First-principles data

Si with an amorphous Y$_{0.8}$Pr$_{0.2}$O$_{1.5}$ overlayer; r²SCAN (remark: a learned potential made the glass; this method failed its lab check); dielectric layer mass density: 5.183 g/cm3; electronic dielectric constant of the gate insulator: 3.825
P21/m ZrTe3(10-1) on F-43m HfPdSn(110); r2SCAN+rVV10 with HSE06 band edges (remark: this method failed a lab check: a barrier's change between two metals on one substrate); E$_c$ − E$_F$ at the interface: 0.19 eV; E$_F$ − E$_v$ at the interface: 0.40 eV
orthorhombic P(010) on top of antiperovskite Na$_3$OCl(100); r2SCAN+rVV10; work per unit area to separate the interface into two free surfaces: 0.55 J m⁻²; shortest film–substrate distance: 2.80 angstrom; interfacial dipole: 1.02 eV
tetragonal SrHCl(001)/tetragonal Si$_3$Ge(210) [diamond structure (310)] heterojunction; r2SCAN+rVV10 with HSE06 band edges; band offset VBM(film) − VBM(substrate): -2.21 eV; band offset CBM(film) − CBM(substrate): 2.01 eV